Calculated properties

Y$_2$ScN$_3$ (P$\bar{3}$m1, No. 164) by r2SCAN + SOC (remark: The undoped crystal's own electrons and holes change the coefficient by 10 μV/K or more up to 10¹⁹ per cm³ at 600 K and up to 10¹⁹ at 900 K, and the second set's often at heavier doping and lower temperature too. Those values, of which some even have their sign reversed, hang on the gap, and on giving electrons and holes the same relaxation time. r2SCAN usually makes a gap too narrow. HSE06 gives these bands a gap of 0.98 eV) → σ$_a$/τ (undoped, 300 K) 0.00039 ×10¹⁸ per Ω m s, σ$_a$/τ (undoped, 600 K) 0.10 ×10¹⁸ per Ω m s, σ$_a$/τ (undoped, 900 K) 0.84 ×10¹⁸ per Ω m s, σ$_{cc}$/τ at zero doping and T = 300 K 0.00041 ×10¹⁸ per Ω m s, σ$_{cc}$/τ at zero doping and T = 600 K 0.10 ×10¹⁸ per Ω m s, σ$_{cc}$/τ at zero doping and T = 900 K 0.84 ×10¹⁸ per Ω m s
Sc$_2$Pt$_3$Si$_2$ (Pbam, No. 55) by r2SCAN + SOC (remark: The undoped crystal's own electrons and holes change the coefficient by 10 μV/K or more up to 10²¹ per cm³ at 300 K, up to 10²¹ at 600 K and up to 10²¹ at 900 K, and the second set's often at heavier doping and lower temperature too. Those values hang on the overlap, and on giving electrons and holes the same relaxation time. HSE06 gives these bands no gap) → σ$_{cc}$/τ at zero doping and T = 300 K 110 ×10¹⁸ per Ω m s, σ$_{cc}$/τ at zero doping and T = 600 K 110 ×10¹⁸ per Ω m s, σ$_{cc}$/τ at zero doping and T = 900 K 110 ×10¹⁸ per Ω m s
Ba$_2$ZnBiSb (Cmc2$_1$, No. 36) by HSE06 + SOC → σ$_{cc}$/τ at zero doping and T = 300 K 0.0042 ×10¹⁸ per Ω m s, σ$_{cc}$/τ at zero doping and T = 600 K 0.13 ×10¹⁸ per Ω m s, σ$_{cc}$/τ at zero doping and T = 900 K 0.50 ×10¹⁸ per Ω m s
CaAgAs (P-62m) by HSE06 + SOC → σ/τ (undoped, 300 K) 0.61 ×10¹⁸ per Ω m s, σ/τ (undoped, 600 K) 1.9 ×10¹⁸ per Ω m s, σ/τ (undoped, 900 K) 3.2 ×10¹⁸ per Ω m s
KBiP2S6 (P21, no. 4) by r2SCAN + SOC → σ/τ (undoped, best-conducting axis, 900 K) 9.4e-05 ×10¹⁸ per Ω m s, σ$_2$/τ (undoped, 900 K) 6.9e-05 ×10¹⁸ per Ω m s, undoped σ/τ along the least conducting axis at 900 K 3.9e-05 ×10¹⁸ per Ω m s
HgGeSe (Pmn2$_1$, No. 31) by r2SCAN + SOC (remark: The undoped crystal's own electrons and holes change the coefficient by 10 μV/K or more up to 10¹⁹ per cm³ at 600 K and up to 10²⁰ at 900 K, and the second set's often at heavier doping and lower temperature too. Those values, of which some even have their sign reversed, hang on the gap, and on giving electrons and holes the same relaxation time. r2SCAN usually makes a gap too narrow. HSE06 gives these bands a gap of 0.45 eV) → σ/τ (undoped, 300 K) 0.0025 ×10¹⁸ per Ω m s, σ/τ (undoped, 600 K) 0.27 ×10¹⁸ per Ω m s, σ/τ (undoped, 900 K) 1.6 ×10¹⁸ per Ω m s
BaIn$_2$ (Imma, No. 74) by HSE06 + SOC → σ$_{cc}$/τ at zero doping and T = 300 K 80 ×10¹⁸ per Ω m s, σ$_{cc}$/τ at zero doping and T = 600 K 80 ×10¹⁸ per Ω m s, σ$_{cc}$/τ at zero doping and T = 900 K 81 ×10¹⁸ per Ω m s
half-Heusler ScAuSn by HSE06 + SOC → σ/τ (undoped, 300 K) 0.13 ×10¹⁸ per Ω m s, σ/τ (undoped, 600 K) 1.7 ×10¹⁸ per Ω m s, σ/τ (undoped, 900 K) 5.0 ×10¹⁸ per Ω m s
ScSbS$_3$ (P2$_1$/m, No. 11) by r2SCAN + SOC (remark: The undoped crystal's own electrons and holes change the coefficient by 10 μV/K or more up to 10¹⁸ per cm³ at 900 K, and the second set's often at heavier doping and lower temperature too. Those values hang on the gap, and on giving electrons and holes the same relaxation time. r2SCAN usually makes a gap too narrow. HSE06 gives these bands a gap of 1.31 eV) → σ/τ (undoped, best-conducting axis, 600 K) 0.0011 ×10¹⁸ per Ω m s, σ/τ (undoped, best-conducting axis, 900 K) 0.037 ×10¹⁸ per Ω m s, σ$_2$/τ (undoped, 600 K) 0.0010 ×10¹⁸ per Ω m s, σ$_2$/τ (undoped, 900 K) 0.032 ×10¹⁸ per Ω m s, undoped σ/τ along the least conducting axis at 600 K 0.00038 ×10¹⁸ per Ω m s, undoped σ/τ along the least conducting axis at 900 K 0.010 ×10¹⁸ per Ω m s
Ge$_3$As$_2$Se$_6$ (R$\bar{3}$m, No. 166) by r2SCAN + SOC (remark: The undoped crystal's own electrons and holes change the coefficient by 10 μV/K or more up to 10¹⁹ per cm³ at 600 K and up to 10²⁰ at 900 K, and the second set's often at heavier doping and lower temperature too. Those values hang on the gap, and on giving electrons and holes the same relaxation time. r2SCAN usually makes a gap too narrow. HSE06 gives these bands a gap of 0.54 eV) → σ/τ (undoped, 300 K) 0.0073 ×10¹⁸ per Ω m s, σ/τ (undoped, 600 K) 0.45 ×10¹⁸ per Ω m s, σ/τ (undoped, 900 K) 2.2 ×10¹⁸ per Ω m s
AgIn$_5$Te$_8$ (P$\bar{4}$2m, No. 111) by HSE06 + SOC → σ$_a$/τ (undoped, 600 K) 0.00047 ×10¹⁸ per Ω m s, σ$_a$/τ (undoped, 900 K) 0.020 ×10¹⁸ per Ω m s, σ$_{cc}$/τ at zero doping and T = 600 K 0.00033 ×10¹⁸ per Ω m s, σ$_{cc}$/τ at zero doping and T = 900 K 0.014 ×10¹⁸ per Ω m s
PdSeO$_4$ (C2/c, No. 15) by r2SCAN + SOC (remark: The undoped crystal's own electrons and holes change the coefficient by 10 μV/K or more up to 10¹⁸ per cm³ at 900 K, and the second set's often at heavier doping and lower temperature too. Those values hang on the gap, and on giving electrons and holes the same relaxation time. r2SCAN usually makes a gap too narrow. HSE06 gives these bands a gap of 3.26 eV; The holes are so heavy that they may hop rather than move in bands, which the calculation assumes) → σ/τ (undoped, 900 K) 0.00058 ×10¹⁸ per Ω m s
SrPd (Cmcm, No. 63) by r2SCAN + SOC (remark: The undoped crystal's own electrons and holes change the coefficient by 10 μV/K or more up to 10²¹ per cm³ at 300 K, up to 10²¹ at 600 K and up to 10²¹ at 900 K, and the second set's often at heavier doping and lower temperature too. Those values, of which some even have their sign reversed, hang on the overlap, and on giving electrons and holes the same relaxation time) → σ$_a$/τ (undoped, 300 K) 65 ×10¹⁸ per Ω m s, σ$_a$/τ (undoped, 600 K) 70 ×10¹⁸ per Ω m s, σ$_a$/τ (undoped, 900 K) 77 ×10¹⁸ per Ω m s, undoped electrical conductivity over relaxation time along the b axis at 300 K 63 ×10¹⁸ per Ω m s, undoped electrical conductivity over relaxation time along the b axis at 600 K 76 ×10¹⁸ per Ω m s, undoped electrical conductivity over relaxation time along the b axis at 900 K 92 ×10¹⁸ per Ω m s
Hg(OH)F (P212121) by r2SCAN + SOC → σ$_a$/τ (undoped, 900 K) 0.00034 ×10¹⁸ per Ω m s, undoped electrical conductivity over relaxation time along the b axis at 900 K 0.00030 ×10¹⁸ per Ω m s, σ$_{cc}$/τ at zero doping and T = 900 K 0.00053 ×10¹⁸ per Ω m s
BaSr$_2$As$_4$ (Fdd2, No. 43) by r2SCAN + SOC (remark: The undoped crystal's own electrons and holes change the coefficient by 10 μV/K or more up to 10¹⁸ per cm³ at 600 K and up to 10¹⁹ at 900 K, and the second set's often at heavier doping and lower temperature too. Those values, of which some even have their sign reversed, hang on the gap, and on giving electrons and holes the same relaxation time. r2SCAN usually makes a gap too narrow. HSE06 gives these bands a gap of 1.11 eV) → σ/τ (undoped, 600 K) 0.0042 ×10¹⁸ per Ω m s, σ/τ (undoped, 900 K) 0.094 ×10¹⁸ per Ω m s
IrSe$_2$ (Pnma, No. 62) by r2SCAN + SOC (remark: The undoped crystal's own electrons and holes change the coefficient by 10 μV/K or more up to 10²¹ per cm³ at 300 K, up to 10²¹ at 600 K and up to 10²¹ at 900 K, and the second set's often at heavier doping and lower temperature too. Those values hang on the overlap, and on giving electrons and holes the same relaxation time. r2SCAN can close a real gap. HSE06 gives these bands no gap) → σ$_a$/τ (undoped, 300 K) 96 ×10¹⁸ per Ω m s, σ$_a$/τ (undoped, 600 K) 110 ×10¹⁸ per Ω m s, σ$_a$/τ (undoped, 900 K) 130 ×10¹⁸ per Ω m s, undoped electrical conductivity over relaxation time along the b axis at 300 K 68 ×10¹⁸ per Ω m s, undoped electrical conductivity over relaxation time along the b axis at 600 K 75 ×10¹⁸ per Ω m s, undoped electrical conductivity over relaxation time along the b axis at 900 K 81 ×10¹⁸ per Ω m s